Formula	System	Theory	Remark	Isotropic ¹H hyperfine coupling [MHz]	Principal ¹H hyperfine value (smallest in size) [MHz]	Principal ¹H hyperfine value (middle in size) [MHz]	Principal ¹H hyperfine value (largest in size) [MHz]
amorphous InGaZnO4 cooled from the melt at 270 K/ps	H atom (neighbours In at 1.92 Å (which has 3 O), In at 1.93 Å (4 O); nearest O at 2.59 and 2.63 Å) at an O vacancy holding one H (charge 0; as H on metal; the missing O was bonded to 2 In and 1 Zn; nearest metals In at 1.8 Å, In at 2.0 Å, In at 2.6 Å, Ga at 3.2 Å and Ga at 3.3 Å)	HSE06 on r2SCAN geometries	not checked against measurements; a learned potential made the glass; this form is never the stable one in HSE06	59.5	56.5	57.0	64.9